[vdW-DF-C09] IrO2 (P42/mnm), Ga substituting for Ir, 1 in 8 (remark: doubtful: it includes the strain energy of another functional's geometry): substitution energy = -2.36 eV
[r2SCAN meta-GGA] β-PbO (Pbcm), sheet, 2 layers: ionization energy = 4.91 eV